First-principles data

When BaGaBi (P3m1) is calculated with HSE06, the theoretical smallest direct gap is 0.733 eV.
When Sr2AgZn (P4/mmm) is calculated with PBEsol, the mean atomic volume is 28 Å³/atom.